ScPd3(111) (Pm-3m) on NaBiO3(0001) (R-3) by r2SCAN+rVV10 (remark: this method failed a lab check: work of separation) -> work of separation 3.40 J/m2